First-principles data

GGA-PBEsol predicts that interstitial B at the coincidence interface of Si-terminated CoSi2(111) with N-terminated wurtzite AlN(000-1) (areal solute density 1/1.10 nm⁻², commensurate 9:13 surface cells, θ = 13.9°, ε(AlN) = 0.7%, 0.7%) (remark: the same calculation in r2SCAN missed its lab check; an idealized interface, with no sites tried inside the AlN; it's nearly two separate defects in one place; may depend strongly on the coverage; on the faces it's nearly two separate defects; the conductor would break within itself first) has a Rice-Wang change in the work of separation per solute atom (negative if embrittling) (solute on the CoSi2 fracture surface) of -0.01 eV.

GGA-PBEsol predicts that Mo segregant at the N-terminated Cu(111)/TiN(111) coincidence interface (areal solute density 1/0.66 nm⁻², commensurate 4:3 surface cells, θ = 30°, ε(TiN) = -2.4%, -2.4%) (remark: the same calculation in r2SCAN missed its lab check; an idealized interface, with no sites tried inside the TiN; the two sides sheared, so it depends on the coverage) has a Rice-Wang change in the work of separation per solute atom (negative if embrittling) (solute on the Cu fracture surface) of 1.93 eV.

GGA-PBEsol predicts that Cl-segregated Cu(111)/W(110) coincidence interface (one impurity atom per 1.11 nm², near-coincidence match of 10:8 surface cells, in-plane rotation 5.3°, misfit accommodated by straining the tungsten -0.3% and -2.3%) (remark: the same calculation in r2SCAN missed its lab check; an idealized interface, with no sites tried inside the W; the conductor would break within itself first) has a Rice-Wang change in the work of separation per solute atom (negative if embrittling) (solute on the W fracture surface) of -4.09 eV.

r2SCAN meta-GGA gives Ag at the Ru(0001)/Si-terminated 3C-SiC(111) coincidence interface (areal solute density 1/0.76 nm⁻², commensurate 4:3 surface cells, θ = 30°, ε(SiC) = 1.4%, 1.4%) (remark: this method missed its lab check; an idealized interface, with no sites tried inside the SiC) a Rice-Wang change in the work of separation per solute atom (negative if embrittling) (solute on the Ru fracture surface) of -0.73 eV and a change in the work of separation per area (solute on the Ru fracture surface) of -0.15 J/m².

RPBE+D4 gives interfacial In in a coherent heterostructure of Cu(111) and two h-BN layers (areal solute density 1/0.66 nm⁻², commensurate 1:1 surface cells, θ = 0°, ε(BN) = 0.7%, 0.7%) (remark: the same calculation in r2SCAN missed its lab check; an idealized interface, with no sites tried inside the BN) a Rice-Wang change in the work of separation per solute atom (negative if embrittling) (solute on the Cu fracture surface) of -0.46 eV.

r2SCAN meta-GGA predicts that W segregant at the Ta-terminated Rh(111)/WC-type TaN(0001) coincidence interface (areal solute density 1/1.00 nm⁻², commensurate 16:13 surface cells, θ = 13.9°, ε(TaN) = 1.5%, 1.5%) (remark: this method missed its lab check; an idealized interface, with no sites tried inside the TaN; the host has moments that may be an artifact; the conductor would break within itself first) has a Rice-Wang change in the work of separation per solute atom (negative if embrittling) (solute on the Rh fracture surface) of -0.53 eV and a change in the work of separation per area (solute on the Rh fracture surface) of -0.08 J/m².

GGA-PBEsol predicts that Ir (fcc) sigma-9 (114)[1-10] symmetric tilt boundary containing W (one segregated atom for every 1.25 nm² of boundary) (remark: only its sign in r2SCAN was checked against measurements; the parted cell's thin grains changed as it relaxed) has a Rice-Wang change in the work of separation per solute atom (negative if embrittling) (solute left where the cleavage finds it) of 0.86 eV.

GGA-PBEsol gives Cl substituting for Si at the coincidence interface of tetragonal MoSi2(110) with Ru(0001) (one solute atom per 1.24 nm², matched at 7:19 surface cells, rotated by 4.2°, Ru strained by 1.6% and 1.3%) (remark: the same calculation in r2SCAN missed its lab check; an idealized interface, with no sites tried inside the Ru; the conductor would break within itself first) a Rice-Wang change in the work of separation per solute atom (negative if embrittling) (solute on the MoSi2 fracture surface) of -2.75 eV.

r2SCAN meta-GGA gives W substituting for Si at the (211) twin boundary in C11b MoSi2 (one solute atom per 0.85 nm²) (remark: not checked against measurements) a Rice-Wang change in the work of separation per solute atom (negative if embrittling) (solute left where the cleavage finds it) of 0.90 eV, a change in the work of separation per area (solute left where the cleavage finds it) of 0.17 J/m² and a free-surface segregation energy from a substitutional site in bulk MoSi2 (negative if bound) (solute left where the cleavage finds it) of -2.02 eV.

r2SCAN meta-GGA gives Be at the Σ3 (112)[1-10] symmetric tilt grain boundary in bcc Mo (one solute atom per 0.73 nm²) (remark: only its sign was checked against measurements) a Rice-Wang change in the work of separation per solute atom (negative if embrittling) (solute at its most stable site on either fracture surface) of -0.81 eV and a change in the work of separation per area (solute at its most stable site on either fracture surface) of -0.18 J/m².

r2SCAN meta-GGA gives the Mg-for-Al substitution at the Σ11 (113) symmetric [1-10] tilt GB in Al3Sc (L1_2) (one segregated atom for every 1.11 nm² of boundary) (remark: not checked against measurements) a Rice-Wang change in the work of separation per solute atom (negative if embrittling) (solute at its most stable site on either fracture surface) of -0.49 eV, a change in the work of separation per area (solute at its most stable site on either fracture surface) of -0.07 J/m² and a free-surface segregation energy from a substitutional site in bulk Al3Sc (negative if bound) (solute at its most stable site on either fracture surface) of -0.65 eV.

r2SCAN meta-GGA predicts that Cu substituting for Al at the coincidence interface of NiAl(110) with Si-terminated 3C-SiC(111) (areal solute density 1/1.16 nm⁻², commensurate 10:14 surface cells, θ = 10.9°, ε(SiC) = 1.4%, -0.6%) (remark: this method missed its lab check; an idealized interface, with no sites tried inside the SiC) has a Rice-Wang change in the work of separation per solute atom (negative if embrittling) (solute on the NiAl fracture surface) of 0.39 eV and a change in the work of separation per area (solute on the NiAl fracture surface) of 0.05 J/m².

r2SCAN meta-GGA predicts that Te at the Cu/β-Si3N4 coincidence phase boundary, (111) plane of Cu against (0001) plane of β-Si3N4 (areal solute density 1/0.50 nm⁻², commensurate 9:1 surface cells, θ = 0°, ε(Si3N4) = -0.3%, -0.3%) (remark: this method missed its lab check; an idealized interface, with no sites tried inside the Si3N4; the conductor would break within itself first; the fracture surfaces are metastable; holds only for this coverage, as the guest rebuilds the face; includes a transfer of charge that parted faces wouldn't have) has a Rice-Wang change in the work of separation per solute atom (negative if embrittling) (solute on the Si3N4 fracture surface) of -1.11 eV and a change in the work of separation per area (solute on the Si3N4 fracture surface) of -0.36 J/m².

r2SCAN meta-GGA predicts that W on the Co sublattice at the Σ3 (112)[1-10] symmetric tilt GB of CaF2-type CoSi2 (one segregated atom for every 1.04 nm² of boundary) (remark: not checked against measurements; the fracture surfaces are metastable; a lower, rearranged form isn't counted; may not be fully relaxed; the host has moments that may be an artifact) has a Rice-Wang change in the work of separation per solute atom (negative if embrittling) (solute at its most stable site on either fracture surface) of -0.56 eV, a change in the work of separation per area (solute at its most stable site on either fracture surface) of -0.09 J/m² and a free-surface segregation energy from its most stable form, off the lattice sites beside an empty Co site, in bulk CoSi2 (negative if bound) (solute at its most stable site on either fracture surface) of -1.78 eV.

RPBE predicts that germanium at the coincidence-lattice interface of molybdenum (110) with the oxygen-terminated (0001) face of α-quartz SiO2 (areal solute density 1/1.19 nm⁻², commensurate 17:6 surface cells, θ = 4.7°, ε(SiO2) = -0.9%, -4.3%) (remark: the same calculation in r2SCAN missed its lab check; an idealized interface, with no sites tried inside the SiO2; the partner has distorted; the conductor would break within itself first; the fracture surfaces are metastable; the bare oxygen-rich face may have a lower form) has a Rice-Wang change in the work of separation per solute atom (negative if embrittling) (solute on the Mo fracture surface) of -2.27 eV.

RPBE predicts that Cu substituting for Si at the B20 CoSi(001)/Ti-terminated TiN(111) coincidence interface (areal solute density 1/1.15 nm⁻², commensurate 6:15 surface cells, θ = 0°, ε(TiN) = 1.5%, -2.4%) (remark: the same calculation in r2SCAN missed its lab check; an idealized interface, with no sites tried inside the TiN; the interface was relaxed in a higher electronic state; the conductor would break within itself first) has a Rice-Wang change in the work of separation per solute atom (negative if embrittling) (solute on the TiN fracture surface) of 1.06 eV.

RPBE gives Mo substituting for Rh at the coincidence interface of RhAl(110) with O-terminated α-quartz SiO2(0001) (one solute atom per 1.25 nm², matched at 10:6 surface cells, rotated by 0°, SiO2 strained by 0.9% and -1.1%) (remark: the same calculation in r2SCAN missed its lab check; an idealized interface, with no sites tried inside the SiO2; the partner has distorted; the conductor would break within itself first; the fracture surfaces are metastable; the bare oxygen-rich face may have a lower form) a Rice-Wang change in the work of separation per solute atom (negative if embrittling) (solute on the RhAl fracture surface) of 0.65 eV.

RPBE gives the C atom at the Σ3 twist boundary on the (110) plane of bcc W (one segregated atom for every 0.85 nm² of boundary) (remark: only its sign in r2SCAN was checked against measurements) a Rice-Wang change in the work of separation per solute atom (negative if embrittling) (solute left where the cleavage finds it) of -0.73 eV.

GGA-PBEsol predicts that Ru at the Σ7 (111) twist grain boundary in fcc Cu (one solute atom per 1.16 nm²) (remark: only its sign in r2SCAN was checked against measurements) has a Rice-Wang change in the work of separation per solute atom (negative if embrittling) (solute at its most stable site on either fracture surface) of 0.10 eV.

RPBE gives Si-site P at the coincidence heterointerface of CoSi2(111) and cubic (3C) SiC(111) with both surfaces terminated by Si (areal solute density 1/1.10 nm⁻², commensurate 9:13 surface cells, θ = 13.9°, ε(SiC) = 1.5%, 1.5%) (remark: the same calculation in r2SCAN missed its lab check; an idealized interface, with no sites tried inside the SiC; includes a transfer of charge that parted faces wouldn't have) a Rice-Wang change in the work of separation per solute atom (negative if embrittling) (solute on the SiC fracture surface) of -0.34 eV.

GGA-PBEsol predicts that Ru substituting for Si at the (101) twin boundary in MnP-type NiSi (one solute atom per 1.01 nm²) (remark: not checked against measurements; may depend strongly on the coverage; the fracture surfaces are metastable) has a Rice-Wang change in the work of separation per solute atom (negative if embrittling) (solute left where the cleavage finds it) of 0.33 eV.

r2SCAN meta-GGA predicts that Ru on the Ni sublattice at the Σ5 (210)[001] symmetric tilt GB of NiSi2 with the fluorite structure (one segregated atom for every 1.30 nm² of boundary) (remark: not checked against measurements; the cut leaves faces that lie above the crystal's plain ones) has a Rice-Wang change in the work of separation per solute atom (negative if embrittling) (solute left where the cleavage finds it) of 0.95 eV, a change in the work of separation per area (solute left where the cleavage finds it) of 0.12 J/m² and a free-surface segregation energy from a substitutional site in bulk NiSi2 (negative if bound) (solute left where the cleavage finds it) of 0.63 eV.

GGA-PBEsol gives W on Al sites at the (211) twin boundary in θ-CuAl2 (one segregated atom for every 0.74 nm² of boundary) (remark: not checked against measurements) a Rice-Wang change in the work of separation per solute atom (negative if embrittling) (solute left where the cleavage finds it) of 1.64 eV.

r2SCAN meta-GGA predicts that P at the coincidence interface of Mo(110) with N-terminated wurtzite AlN(000-1) (one solute atom per 0.84 nm², matched at 6:5 surface cells, rotated by 19.5°, AlN strained by 1.4% and -0.6%) (remark: this method missed its lab check; an idealized interface, with no sites tried inside the AlN; includes a transfer of charge that parted faces wouldn't have) has a Rice-Wang change in the work of separation per solute atom (negative if embrittling) (solute on the AlN fracture surface) of -1.60 eV and a change in the work of separation per area (solute on the AlN fracture surface) of -0.30 J/m².